H at an interstitial site in amorphous In-Ga-Zn oxide (In:Ga:Zn = 3:1:2 at. ratio), q = -1, H attached to an O that binds In at 2.27 Å, 2.30 Å and 2.32 Å, with the second-nearest O 1.91 Å from H
functional: DFT-r2SCAN
remark: a learned potential made the glass; this method's wavenumbers just missed their lab check
harmonic vibrational frequency of the O-H stretch: 3470 cm^-1
O–H bond length: 0.977 Å
net charge on H by Bader partitioning: 0.54 e

Ru_Ta in a-Ta40W35Si25, site-averaged
functional: PBEsol on r²SCAN geometries
remark: not checked against measurements; a learned potential made the glass; only 2 sites gave a value; sites were chosen for an easy hop of the host's atom
attractive interaction energy with a neighbouring Ta vacancy (negative if repulsive): -0.13 eV
vacancy-mediated migration barrier into an adjacent Ta vacancy: 1.11 eV
vacancy-hop activation energy relative to Ta self-diffusion (migration barrier difference minus binding energy): 0.36 eV

zinc-blende GaP (F-43m), interstitial Ga, charge +2, spin 1/2, about Td symmetry, nucleus: P with 4 Ga at 2.34 to 2.37 Å, 5.96 Å from the atom with the most spin, mean of 12 alike
functional: PBEsol on HSE06 geometries
Voronoi spin population of the atom: 0.010 electrons

low-density amorphous InGaZnO4 (5.24 g/cm³), Ga atom (neighbours O at 1.85, 1.87, 1.96 and 2.11 Å; H at 1.61 Å; nearest metal Ga at 2.72 Å; 1.61 Å from the defect) at interstitial H (charge -1; as H on metal; nearest metals Ga at 1.6 Å, Ga at 1.8 Å, Ga at 2.6 Å, Zn at 2.7 Å and Zn at 3.4 Å)
functional: LAK ΔSCF on r²SCAN geometries
remark: not checked against measurements; a learned potential made the glass; usually not the lowest form at this charge; without the cell's charged background, about 0.2 eV higher per unit of positive charge
core-electron binding energy shift ΔCEBE of Ga 2p from the Ga mean in the defect-free film: -0.22 eV

rocksalt-structured GaN with substitutional Ti (12.5% of cation sites) and charge-compensating cation vacancies (4.17% of cation sites), unstressed, disorder represented by a single Ga40Ti6N48 quasirandom cell
functional: r²SCAN+rVV10
average Bader charge of Ga: 1.75 e
average Bader charge of Ti: 2.09 e
average Bader charge of N: -1.72 e

the reaction cyclo[C(CH3)(O)CHCHCHCH]* → CH3C(O)CHCHCHCH* on Ir(211)
functional: harmonic transition-state theory on RPBE//rev-vdW-DF2
log10 of the forward rate coefficient in s⁻¹ at 200 °C: 1.4
log10 of the forward rate coefficient in s⁻¹ at 300 °C: 3.5
log10 of the forward rate coefficient in s⁻¹ at 400 °C: 5.0
log10 of the reverse rate constant in s⁻¹ at 300 °C: 2.5

an isolated pair of neutral Rh and Xe atoms, lowest electronic state found, head-on collision, by centre-of-mass energy
functional: scalar-relativistic MP2
remark: not checked against measurements
minimum interatomic separation R_min in a collision at 1000 eV: 0.720 Å
minimum interatomic separation R_min in a collision at 3000 eV: 0.520 Å

gas-phase dissociation BH2(OtBu) → BH2 + OtBu
functional: B2GP-PLYP-D3(BJ)//ωB97X-D3(BJ)
remark: not checked against measurements
BDE(0 K): 6.00 eV

cubic Ta (Im-3m), F in an interstitial position (F_i)
functional: RPBE + defect scattering theory
Δρ_0/c in the dilute limit: 5.31 μΩ cm per at.%

4H-SiC, P-H pair (P_Si–H_i), Si site with quasi-cubic stacking, spin magnetic moments of 0 μB in the +2 charge state and 1 μB in the +1 charge state, with the +1 state in a metastable atomic configuration
functional: DD-r²SCAN
remark: one charge is never the lowest (negative U); it has rearranged away from the named sites; the pair isn't bound at some charges; from an extrapolated curve; such values missed their lab check
Franck–Condon shift d_FC in charge state +1, from the geometry of charge state +2: 1.06 eV

trigonal Al3Ni2 (01-11) (P-3m1), outer planes as cut: Al/Ni/Al/Ni at depths of 0.0/0.4/0.9/1.4 Å, axes: 4.0 × 4.0 × 4.9 Å
functional: r²SCAN+rVV10//rev-vdW-DF2
remark: not checked against measurements
specific surface energy: 2.04 J m⁻²

Al(CH3CH(CH2)CH3)2Cp adsorbed on Al/Rh-terminated RhAl(110)
functional: r²SCAN+rVV10//rev-vdW-DF2
remark: the same calculation in rev-vdW-DF2 missed its lab check on binding energies; some starts fell apart, so it may be short-lived
adsorption free energy in the harmonic approximation at 200 °C and 10 Pa: -1.43 eV
adsorption free energy in the harmonic approximation at 300 °C and 10 Pa: -1.10 eV
adsorption free energy in the harmonic approximation at 400 °C and 10 Pa: -0.77 eV

clean Ge(001)-2×1, reaction C (adatom) + Ge (top layer) → C (top layer) + Ge (adatom) (incorporation of an adatom), 2.56 nm² cell
functional: RPBE//r²SCAN+rVV10
remark: not checked against measurements; includes a rearrangement of the surface
incorporation energy (negative if favourable): -0.98 eV

reaction MoO2(acac)2(g) + chd(g) → Mo(s) + C6H6(g) + 4 CH3CHO(g) + 2 CO(g), acac: acetylacetonate, chd: 1,3-cyclohexadiene
functional: rev-vdW-DF2
remark: this method missed its lab check, putting depositions too far uphill
electronic reaction energy ΔE_r: 5.24 eV
Gibbs reaction energy at 200 °C, all gases at 1 bar each: 0.83 eV
Gibbs reaction energy at 300 °C, all gases at 1 bar each: 0.01 eV
Gibbs reaction energy at 400 °C, all gases at 1 bar each: -0.81 eV

Si, Cu on a lattice site (Cu_Si), Q = 0, S = 1/2, point group ~Cs
functional: DFT-HSE06
remark: not the lowest state that a search found; not HSE06's ground state; may be spin-contaminated; sensitive to the k-mesh
total spin population on the Cu atoms: 0.17 electrons
total spin population on the Si atoms: 0.83 electrons

adsorbed SiH4 on the Ni/Si-terminated (111) surface of NiSi at a cyclopentadienyl precoverage of 1.3 nm⁻², slab area 1.54 × 10⁻¹⁴ cm² per cell
functional: RPBE//rev-vdW-DF2
remark: the same calculation in rev-vdW-DF2 missed its lab check on clean surfaces; an adsorbed state may be short-lived; the clean surface's cell may differ in width
adsorption energy penalty vs. the clean surface (positive = weaker binding): -0.01 eV

I atom transfer from adsorbed AlClI3 to the Al-terminated Al3Ta(110) surface, leaving AlClI2*
functional: rev-vdW-DF2
stretched Al-I bond length in the TS geometry (bond breaking): 3.74 Å
TS imaginary mode frequency with a frozen slab (absolute value): 12 cm^-1
net charge on the adsorbate at the saddle point (Bader partitioning): -1.52 e
ZPE correction to the forward barrier: 0.00 eV

tetragonal AlTi (P4/mmm), disorder due to antisite defects, S_LRO = 0.49, versus 1 for the ordered crystal and 0 for random site occupancy, static ions, orientational average
functional: PBEsol + Kubo-Greenwood
remark: not checked against measurements
residual resistivity ρ_0: 151 micro-ohm cm

an isolated pair of neutral Li and F atoms, lowest electronic state found, relative to the separate atoms
functional: scalar-relativistic Hartree-Fock
remark: not checked against measurements
interatomic potential at 0.25 Å: 434.6 eV
interatomic potential at 0.3 Å: 286.4 eV
interatomic potential at 0.35 Å: 197.3 eV
interatomic potential at 0.4 Å: 141.9 eV
interatomic potential at 0.45 Å: 106.5 eV
interatomic potential at 0.5 Å: 83.22 eV

amorphous In-Zn-O with In:Zn = 1:2, O atom (bonded to 4 Zn; 2.87 Å from the defect) at interstitial H (charge -1; as a hydroxyl; nearest metals Zn at 2.5 Å, Zn at 2.5 Å, Zn at 2.6 Å, Zn at 2.6 Å and In at 2.7 Å)
functional: DFT-r2SCAN
remark: not checked against measurements; a learned potential made the glass; it may ionize in a larger cell; metals trap two of the electrons, and in HSE06 such forms are almost never as stable as charge +1; without the cell's charged background, about 0.2 eV higher per unit of positive charge; with the core hole its sign may differ
initial-state contribution to the O 1s binding energy shift from the average over O atoms in the defect-free film: -0.18 eV
initial-state O 1s core-level binding energy shift relative to the same atom in the defect-free structure: -0.60 eV

TiO2 (α-PbO2 prototype, 8 f.u.) with 1 Zn-for-Ti and 2 Ta-for-Ti substitutions, lowest-energy configuration found, zero stress
functional: DFT-PBEsol
remark: the same calculation in r2SCAN+rVV10 missed its lab check; these methods wrongly put other TiO2 phases below rutile; the α-PbO2-type cell's phonons weren't tested
ΔE vs. rutile: -23.4 meV per formula unit

CuI adsorbed on Cu(111)
functional: r²SCAN+rVV10//rev-vdW-DF2
remark: the same calculation in rev-vdW-DF2 missed its lab check
chemisorption or physisorption energy (negative if bound): -3.13 eV
formation energy E_f with respect to solid copper and gaseous HI and H2: -1.12 eV

HF-mediated hydrolytic cleavage of the Si–Si bond of the silicon model cluster Si(OH)3-SiH3 in water, extra explicit waters: 3, etchant: 1 M, mechanism: associative
functional: ωB97M-V/C-PCM//B3LYP-D4
remark: this method missed its lab check; the change with temperature is unreliable
log10 of the pseudo-first-order Eyring rate constant per bond in s⁻¹ at 80 °C and 1 mol/L etchant: -5.4

amorphous 5:1:3 indium-gallium-zinc oxide, O vacancy holding one H (charge 0; as H on metal; the missing O was bonded to 2 In, 1 Ga and 1 Zn; nearest metals Ga at 2.0 Å, In at 2.1 Å, In at 2.2 Å, Zn at 2.4 Å and In at 3.4 Å)
functional: DFT-r2SCAN
remark: not checked against measurements; a learned potential made the glass; this form is never the stable one in HSE06
RMS field spread σ_B of the whole In, Ga and H EPR hyperfine pattern about its center of gravity: 531.6 mT
rms width of the whole ESR spectrum from In, Ga and H hyperfine coupling with the dominant nucleus omitted: 9.3 mT
normalized participation ratio of the spin density (~170-atom cell): 0.037

interstitial fluorine just below the aluminum (111) surface, 2.0 F atoms/nm², lowest-energy site within 2.15 Å below the surface
functional: rev-vdW-DF2
remark: this method missed its lab check on pure metals
fluorine incorporation energy for μ_F = E(HF) − ½ E(H2) (gas-phase references, negative if exothermic): -0.01 eV

Ne–Cu pair (neutral atoms, isolated), state: lowest found, energy reference: free atoms
functional: scalar-relativistic ωB97M-V
remark: not checked against measurements
interatomic potential at 0.45 Å: 772.6 eV
interatomic potential at 0.5 Å: 560.3 eV
interatomic potential at 0.6 Å: 315.3 eV
interatomic potential at 0.7 Å: 189.7 eV
interatomic potential at 0.8 Å: 117.8 eV
interatomic potential at 0.9 Å: 72.45 eV

clean W(110) surface, reaction C4H9* + H2 → C4H10 + H* at a full inhibitor layer of butanethiol (bound by BuSH → C4H9* + S* + ½ H2; 2.7 per nm²), 1.48 nm² of surface per supercell
functional: rev-vdW-DF2//r²SCAN+rVV10
remark: r2SCAN+rVV10 missed its lab check on layers' densities and losses
ΔE_rxn (separated reactants → adsorbed products): -0.83 eV
reaction energy including product desorption, relative to the separated reactants: -0.35 eV
by-product desorption energy: 0.48 eV

amorphous In-Ga oxide (In:Ga = 1:5), O vacancy (charge +1; the missing O was bonded to 4 Ga; nearest metals Ga at 1.9 Å, Ga at 2.1 Å, Ga at 2.4 Å, Ga at 2.4 Å and Ga at 3.2 Å)
functional: HSE06 on r²SCAN geometries
remark: not checked against measurements; a learned potential made the glass; this form is never the stable one in HSE06
RMS field spread σ_B of the whole In, Ga and H EPR hyperfine pattern about its center of gravity: 104.5 mT
rms width of the whole ESR spectrum from In, Ga and H hyperfine coupling with the dominant nucleus omitted: 25.4 mT
normalized participation ratio of the spin density (~180-atom cell): 0.025

wurtzite GaN with 4.17% Be and 4.17% Sn on the cation sublattice, fully relaxed, single Ga44Be2Sn2N48 SQS, single domain
functional: DFT (LDA)
remark: the same calculation in r2SCAN+rVV10 missed its lab check
piezoelectric tensor component d33: 2.8 pm/V
piezoelectric tensor component d31: -1.5 pm/V
piezoelectric tensor component d15: -3.4 pm/V
d33,f with in-plane substrate clamping, along c: 2.06 pm/V

the reaction SiClN(C(CH3)(NCH3))(CH3)* → SiN(C(CH3)(NCH3))(CH3)* + Cl* on Co/Si-terminated CoSi(100)
functional: r²SCAN+rVV10//rev-vdW-DF2
remark: the same calculation in rev-vdW-DF2 missed its lab check; the slab's lower magnetic state isn't used
E_TS − E_IS, with the adsorbed reactant as initial state: 0.31 eV

SiOCH model surface of methylated a-SiO2 (2.8 Si-CH3/nm², 1.4 OH/nm²), reaction O-H* + MoO2Cl2 → O-MoO2Cl* + HCl at a full inhibitor layer of butylphosphonic acid (bound by BuPO3H2 + OH* → PC4H10O3* + H2O; 0.7 per nm²), 1.45 nm² of surface per supercell
functional: r²SCAN+rVV10
remark: an unconfirmed saddle; one patch of a glass that a learned potential made; the slab may have a lower form
q_Bader of the reacting O atom at the transition state: -1.43 e
q_Bader of the reacting H atom at the transition state: 0.50 e
q_Bader of the reacting Mo atom at the transition state: 2.55 e
q_Bader of the reacting Cl atom at the transition state: -0.51 e

Cu2O(100) with 5.6 bridging OH per nm² (a model of copper's native oxide), reaction [C4H9S]* + MoCl5 → Cl* + [C4H9S]MoCl4 at a full inhibitor layer of butanethiol (bound by BuSH + OH* → C4H9S* + H2O; 5.6 per nm²), 1.43 nm² cell
functional: HSE06-D3(BJ)//r²SCAN+rVV10
remark: not checked against measurements; a surface atom is drawn up, over an unknown barrier; other bonds change too
reaction energy including product desorption, relative to the separated reactants: 0.30 eV